Task: estimate the optB86b-vdW result for a neutral Ga vacancy in Ag2GaGeTe4 (space group I-4) (32-atom cell).
Answer: electronic density of states near the Fermi level (within about 0.4 eV) 0.278 states/eV per atom

Q: What does DFT-PBEsol give for the point defect Ti_V in VRuPtNi (space group Pmmm) (substituted fraction x = 1/8)?
A: The electronic density of states near the Fermi level (within about 0.4 eV) is 0.902 states/eV per atom.

Task: estimate the DFT-PBEsol result for the neutral point defect V_Pd (site 1 of 6) in Pd15AuSn4 (space group P4/mmm) (periodic cell with 40 atoms).
Answer: electronic density of states near the Fermi level (within about 0.4 eV) 0.585 states/eV per atom

Task: estimate the mBEEF result for V4CrMn (space group P4/mmm).
Answer: electronic density of states near the Fermi level (within about 0.4 eV) 0.877 states/eV per atom